Task: estimate the rev-vdW-DF2 result for H atom transfer from adsorbed CH3CHCH2 to the Si-terminated (112) surface of tetragonal WSi2, leaving CH3CHCH* (remark: not checked against measurements).
Answer: reaction energy (each species adsorbed separately) 0.04 eV

Q: What does r2SCAN+rVV10 give for the reaction O-Hf(NEtMe)2(OH)* + H2O → O-Hf(NEtMe)(OH)2* + HNEtMe (co-reactant's ligand exchange; following O-H* + Hf(NEtMe)4 → O-Hf(NEtMe)3* + HNEtMe and then O-Hf(NEtMe)3* + H2O → O-Hf(NEtMe)2(OH)* + HNEtMe; the grafted Hf is bonded to one O and one OH of the surface) on α-cristobalite SiO2(101) with 4.9 single silanols per nm² (1.63 nm² cell) (remark: this method missed its lab check on barriers; a lower path may exist)?
A: The activation barrier (from the adsorbed state) is 0.47 eV, the transition-state energy (relative to the separated reactants) is -0.37 eV, the reverse barrier (from the adsorbed products) is 0.81 eV and the overall barrier (largest rise from any state to a later one, desorption included) is 0.84 eV.

Q: What does transition-state theory with Eckart tunneling on ωB97M-V//ωB97X-D3(BJ) give for the protonolysis reaction WCl6 + HN(CH3)2 → W(N(CH3)2)Cl5 + HCl in the gas phase (remark: this method missed its lab check on rates)?
A: The log10 of the rate constant in cm³ molecule⁻¹ s⁻¹ (100 °C, high-pressure limit) is -24.5, the log10 of the rate constant in cm³ molecule⁻¹ s⁻¹ (200 °C, high-pressure limit) is -22.4, the log10 of the rate constant in cm³ molecule⁻¹ s⁻¹ (300 °C, high-pressure limit) is -21.0 and the log10 of the rate constant in cm³ molecule⁻¹ s⁻¹ (400 °C, high-pressure limit) is -20.0.

Q: What does r²SCAN give for fluorine on the carbon site complexed with a carbon vacancy in 4H-SiC (4H polytype, charge state +1, point group Cs)?
A: The bond length F-Si (at the defect) is 1.630 Å and the net spin moment is 0 μB.

Task: estimate the r2SCAN+rVV10 result for a surface N atom (bonded to 2 H and Si, and to Hf of the adsorbate; donating an H bond to N; level with the adsorbate-free surface's top heavy atom; one of 3 alike) beside the adsorbed product of the step N-H* + HfBr4 → N-HfBr3* + HBr on NH2/NH-terminated β-Si3N4(0001) with 6.0 NH2 nm⁻² and 6.0 NH nm⁻² (surface coverage 0.67 nm⁻²) (remark: the product may have lower forms).
Answer: shortest bond length N-H 1.01 Å, longest bond length N-H 1.02 Å, bond length N-Si 1.74 Å, bond length N-Hf (to the adsorbate) 2.39 Å and hydrogen-bond length from H to its acceptor (donated to N) 2.22 Å

Task: estimate the CCSD(T) with measured sublimation enthalpies result for the reaction Mo(N(CH3)2)4(g) + 8 O2(g) → Mo(s) + 8 CO2(g) + 12 H2(g) + 2 N2(g).
Answer: reaction enthalpy at 298 K -34.06 eV

Q: What does DD-PBE0 give for N on O's site in amorphous InGaZnO4 (at an O site originally bonded to Ga at 1.90 Å, Zn at 2.13 Å, In at 2.18 Å, In at 2.25 Å) (remark: a learned potential made the glass; not checked against measurements, and a related check on crystals missed; one site in one model)?
A: The reaction energy of filling the O vacancy (negative if favourable) (from ½N2, charge 0 when empty and -1 when filled, Fermi level at the conduction band minimum) is -0.39 eV and the reaction energy of filling the O vacancy (negative if favourable) (from ½N2, charge +2 when empty and -1 when filled, Fermi level at the conduction band minimum) is -1.27 eV.

Q: What does transition-state theory on rev-vdW-DF2//r2SCAN+rVV10 give for bis(cyclopentadienyl)dihydridomolybdenum adsorbed on a full inhibitor layer of acetic acid (bound by AcOH + OH* → C2H3O2* + H2O; 5.4 per nm²), less one molecule per cell, on amorphous Al2O3 with 7.2 OH per nm² (1.11 nm² cell) (remark: not checked against measurements; one patch of a glass that a learned potential made; the reference layer relaxed to a lower form; the slab has a lower form; with estimated vibrations)?
A: The Arrhenius activation energy of molecular desorption (250 °C) is 0.56 eV, the log10 of the rate constant of molecular desorption in s⁻¹ (150 °C) is 10.4, the log10 of the rate constant of molecular desorption in s⁻¹ (250 °C) is 11.7 and the log10 of the rate constant of molecular desorption in s⁻¹ (350 °C) is 12.5.

Q: What does r2SCAN+rVV10 with PBEsol's Born charges and ε∞ give for perovskite SrTiO3 with 4 Ca for Sr in 8 formula units (one quasi-random cell, (001) film at -2% biaxial strain, space group P42mc, pseudocubic axes a ≤ b, single domain at 0 K and fixed strain) (remark: this method missed its lab check; the perovskite cell's tilts and polarity may come from its cation order; for one orientation of the dopants; the cell is polar, so this may be a frozen ferroelectric's response; omits the quantum motion that keeps real SrTiO3 non-polar)?
A: The permittivity between fields of ±1 MV/cm (normal to the film) is 36.6, the polarization induced by 1 MV/cm (normal to the film, in the stiffer sense) is 2.99 μC/cm² and the energy density stored at 1 MV/cm (normal to the film, in the stiffer sense) is 1.50 J/cm³.

Task: estimate the HSE06-D3(BJ)//r2SCAN+rVV10 result for the reaction PH3(g) → PH2* + H* (dissociative adsorption) at the two atoms of one dimer (bare Si and bare Si) on bare Si(001)(2×1) in a four-dimer periodic model (surface supercell of 1.18 nm²) (remark: not checked against measurements).
Answer: adsorption energy before reaction (negative if bound) -1.42 eV and reaction energy (from the separated reactants to the product) -2.43 eV

Q: What does harmonic transition-state theory on rev-vdW-DF2 give for the reaction Ru(Me-amd)2(CO)* → Ru(Me-amd)(CO)* + Me-amd* on Ru(10-15) (Me-amd: N,N'-dimethylacetamidinate) (remark: this method missed its lab check on barriers; the barrier may be too low, as DFT didn't follow the whole path)?
A: The log10 of the forward rate constant in s⁻¹ (200 °C) is 12.5, the log10 of the forward rate constant in s⁻¹ (300 °C) is 12.5, the log10 of the forward rate constant in s⁻¹ (400 °C) is 12.6 and the log10 of the backward rate constant in s⁻¹ (300 °C, per site at unit coverages) is 5.6.

Q: What does r²SCAN give for aluminum on the silicon site in sinoite (Si2N2O) (minimum-energy configuration at every charge state) (remark: not checked against measurements)?
A: The relaxation volume (charge -1, Fermi level at the valence band top) is 9.1 Å³, the relaxation volume (charge -1, Fermi level at the conduction band bottom) is -1.5 Å³, the slope of the formation energy with tensile biaxial strain in the (001) plane (charge -1, Fermi level at the valence band top) is -137 meV/% and the slope of the formation energy with tensile strain under uniaxial stress along [100] (charge -1, Fermi level at the valence band top) is -69 meV/%.

Task: estimate the rev-vdW-DF2 result for Hf(N(CH3)2)2N adsorbed on Hf/N-terminated HfN(100).
Answer: shortest bond from adsorbate Hf to surface N 2.11 Å, shortest bond from adsorbate Hf to surface Hf 3.00 Å, shortest bond from adsorbate N to surface Hf 2.01 Å, longest Hf-N bond length within the adsorbate 2.25 Å and longest C-N bond length within the adsorbate 1.48 Å

Task: estimate the r2SCAN+rVV10 result for the etch step Br2(g) → Br (on 1 Hf and 1 O) + Br (on 2 Hf) (Br2 breaking its Br-Br bond) on bare monoclinic HfO2(001) (1.06 nm² cell) (remark: not checked against measurements; a higher saddle may lie on the way; the saddle covers only a later part of the step; the saddle covers only part of the step; the surface is metastable, as it has a lower form).
Answer: reverse barrier 0.49 eV

Q: What does B2GP-PLYP-D3(BJ)//ωB97X-D3(BJ) give for the gas-phase dissociative ionization e⁻ + GaMe(NHMe) → Ga(NHMe) + CH3⁺ + 2 e⁻ (remark: not checked against measurements)?
A: The thermochemical threshold energy at 0 K is 10.88 eV.

Task: estimate the HSE06 result for an N dangling bond (backed by two Si and one Ga) near the interface of Si3N4 on the polar faces of Al0.25Ga0.75N (1.1 Å into the amorphous Si3N4 from interface 1, the metal face, (0001), of Al0.25Ga0.75N against Si3N4) (remark: one site in one model).
Answer: net spin moment (charge state 0) 1 μB, length of the N atom's shortest bond, to Si (charge state 0) 1.801 Å, intrinsic atomic orbital (IAO) charge of the N atom (charge state 0) -0.76 e and largest Hirshfeld spin of one atom, on N (charge state 0) 0.59 μB